| crystal | symmetry | case | method | calculated energy gap [eV] |
|---|---|---|---|---|
| Ag3VO4 | P-1 | - | r2SCAN meta-GGA | 1.1 |
| Hf$_3$S$_5$Se | - | free-standing 2D crystal | optB86b-vdW | 1.1 |
| ordered MgS$_{0.5}$Se$_{0.5}$ | P$\bar{4}$m2 | - | mBJ | 4.3 |
| ordered PbHf$_{0.5}$Zr$_{0.5}$O$_3$ | P4/mmm | - | DFT (PBE) | 2.5 |